Simulation summary

crystal & symmetry & case & method & remark & result \\
\hline
monoclinic hafnium oxide & P2$_1$/c, No. 14 & C atom occupying an O lattice site paired with a C atom occupying an O lattice site, charge -1, spin 1/2, on the O site with 4 Hf at a mean 2.20 Å and the O site with 3 Hf at a mean 2.08 Å, about C1 symmetry, nucleus: Hf with 6 O at 2.02 to 2.51 Å and 1 C at 2.23 Å, 2.23 Å from the atom with the most spin & r2SCAN on HSE06 geometries & hardly checked against measurements for such a metal; the orbital term is left out, and may be large; the isotropic part lacks core polarization & isotropic hyperfine coupling constant of ¹⁷⁷Hf -34.9 MHz; b(¹⁷⁷Hf) in A∥ = a + 2b 2.50 MHz \\
gas-phase dissociation SiCl2(SMe) → SiCl(SMe) + Cl & - & - & ωB97M-V//ωB97X-D3(BJ) & not checked against measurements & ΔE$_{diss}$(0 K) 2.72 eV \\
the reaction Al(C2H5)I2* → Al(C2H5)I* + I* on Al-terminated θ-CuAl2(001) & - & - & optB88-vdW//rev-vdW-DF2 & this method puts whole depositions too far uphill & Δ$_r$E for separately adsorbed species 0.09 eV \\
the reaction AlHF* → AlF* + H* on Al-terminated RuAl(100) & - & - & rev-vdW-DF2 & - & Al-H bond length in the transition state (breaking bond) 3.49 Å; imaginary frequency of the transition state (magnitude, rigid slab) 54 cm^-1; Bader charge on the adsorbate in the transition state (net) -1.21 e; ZPE correction to the forward barrier -0.04 eV \\
Si-N cleavage reaction in silicon nitride wet etching by aqueous OH⁻ (model cluster Si(NHSiH$_3$)(NH$_2$)$_2$-NH$_2$) & - & 3 additional explicit H₂O, etchant at 1 mol L⁻¹, associative reaction path & ωB97M-V/C-PCM//B3LYP-D4 & this method missed its lab check & Gibbs free energy of the reactant complex relative to the separated reactants at 25 °C 32.8 kJ mol⁻¹; ΔG of TS1 for Si-O bond formation at 25 °C with respect to the separate reactants 63.7 kJ mol⁻¹; ΔG(INT1, adduct) at 25 °C relative to separated reactants 41.9 kJ mol⁻¹; ΔG‡(TS2, H transfer) measured from the separated reactants at 25 °C 48.3 kJ mol⁻¹; Gibbs free energy of the second intermediate (adduct) relative to the separated reactants at 25 °C 26.2 kJ mol⁻¹; product-complex free energy at 25 °C, referenced to the free reactants -29.4 kJ mol⁻¹ \\
InGaZnO$_4$ in the amorphous phase & - & In atom (bonded to 5 O; 3.93 Å from the defect) at interstitial H (charge +1; as a hydroxyl; nearest metals Ga at 2.5 Å, In at 2.6 Å, In at 2.8 Å, Zn at 2.8 Å and Ga at 2.8 Å) & r2SCAN & such values missed their lab check, which had only other elements; a learned potential made the glass & ¹¹⁵In quadrupolar coupling constant C_Q 443 MHz; quadrupolar asymmetry 0.23 \\
amorphous In-Ga oxide (In:Ga = 3:1) & - & In atom (bonded to 6 O; 2.79 Å from the defect) at interstitial H (charge +1; as a hydroxyl; nearest metals In at 2.6 Å, In at 2.7 Å, In at 2.8 Å, Ga at 2.9 Å and In at 3.5 Å) & r2SCAN & not checked against measurements; a learned potential made the glass; without the cell's charged background, about 0.2 eV higher per unit of positive charge; with the core hole its sign may differ & ΔE$_B$(In 1s, initial state) with respect to the pristine-film In average -0.39 eV; defect-induced initial-state shift in the In 1s binding energy of the same atom 0.14 eV \\
CH2CHCCH adsorbed on Al/Ir-terminated IrAl(110) & - & - & detailed balance with unit sticking on optB88-vdW//rev-vdW-DF2 & the same calculation in rev-vdW-DF2 missed its lab check on binding energies & desorption rate constant at 200 °C, log10(k/s⁻¹) -8.5; desorption rate constant at 300 °C, log10(k/s⁻¹) -3.7; desorption rate constant at 400 °C, log10(k/s⁻¹) -0.3 \\
bare AlN(10-10) & - & surface N atom (bonded to 3 Al, and to W of the adsorbate; 0.1 Å above the adsorbate-free surface's top heavy atom) beside intact adsorbed WF6, coverage 1.08 per nm² & r2SCAN on r2SCAN+rVV10 geometries & partly dissociated, with a bond stretched by over 18%; at best metastable, as a reacted form is lower; less sure, as electrons probably drifted into a level that the hole pulls down & final-state partial charge on N from Bader analysis, including the charge of the core hole -1.48 e \\
CH3NC(CH3)NCH2 adsorbed on Al/Rh-terminated RhAl(110) & - & - & rev-vdW-DF2 & this method missed its lab check on binding energies & harmonic free energy of adsorption at 10 Pa and 200 °C -1.09 eV; harmonic free energy of adsorption at 10 Pa and 300 °C -0.79 eV; harmonic free energy of adsorption at 10 Pa and 400 °C -0.49 eV \\
a single W adatom on Cu(110) & - & - & r2SCAN+rVV10 & this method missed its lab check on barriers; the adatom is metastable, as it's lower once it enters or rearranges the surface; functionals disagree on its spin & E$_d$ (hopping, easiest direction) 0.103 eV; second-lowest directional hopping barrier for surface diffusion 1.729 eV; activation barrier for atomic exchange between the adatom and the surface layer 0.103 eV \\
antiparallel-stacked ZrSe$_2$ bilayer in the AbC AcB configuration & - & -4% equibiaxial strain, bottom-up stacking notation, uppercase anions & HSE06 on r2SCAN+rVV10 geometries & not checked against measurements & average electrostatic potential at the top-layer atoms relative to the bottom-layer atoms 69.4 mV \\
gas-phase electron-impact dissociative ionization e + MoOBr$_4$ → MoOBr$_3$⁺ + Br + 2e & - & - & PBE0-D3(BJ)//ωB97X-D3(BJ) & not checked against measurements & thermodynamic threshold energy at 0 K 9.72 eV \\
gas-phase dissociative electron attachment e⁻ + InMe(SH) → In(SH) + CH3⁻ & - & - & r2SCAN-D4//ωB97X-D3(BJ) & not checked against measurements & thermodynamic threshold energy at 0 K 0.94 eV \\
Si(001)-(2×1), bare except at the reaction site & - & reaction B(C2H5)2* → BC2H5* + H* + C2H4(g) (β-hydride elimination; the group's β H atom goes to a surface Si atom that is two bonds from its site) at the two atoms of one dimer (Si-B(C2H5)2 and Si-H), in-plane supercell area 2.36 nm² & HSE06-D3(BJ)//r2SCAN+rVV10 & not checked against measurements; its electronic state is in doubt & ΔE$_{rxn}$ (separated products) 2.58 eV \\
polar orthorhombic (Pca21) HfO2 with uncompensated vacancies on 1.56% of the O sites & - & (001) film at -2% biaxial strain, Hf32O63 cell & r2SCAN & not checked against measurements & computed energy gap (counting any defect levels) 2.15 eV \\